DFT results

Compound	Symmetry	Functional	Volume [Å³/atom]
CdHgZn<sub>2</sub>Se<sub>4</sub>	#156	TM	25.4
Ti<sub>4</sub>InSiN<sub>2</sub>	#187	r²SCAN	13.3